Simulation summary

[r2SCAN+U] tetragonal Tl2V3O8 [P4bm, No. 100] (remark: the magnetic order is undecided): magnetic moment = 0.08 μB per atom
[Boltzmann equation in r2SCAN] monoclinic Mg3SeS2 [Cc, No. 9]: ratio of the best direction's lattice thermal conductivity to the worst's at 300 K by the Boltzmann equation in r2SCAN = 1.21, lattice thermal conductivity in its worst direction at 300 K by the Boltzmann equation in r2SCAN = 12.12 W/(m K), mean width of the phonons, as a share of their frequency, at 300 K by the Boltzmann equation in r2SCAN = 0.69 %, mean lattice thermal conductivity at 300 K by the Boltzmann equation in r2SCAN = 13.45 W/(m K)
[r2SCAN] NiPdGe2 [P21/m]: density = 8.74 g/cm³, energy above competing phases = 16 meV/atom, cohesive energy = 4.45 eV/atom, states at Fermi level = 0.35 per eV per atom
[r2SCAN] (100)-oriented orthorhombic RbGeB3O7 surface [Pna2_1, No. 33]: surface energy = 0.57 J/m²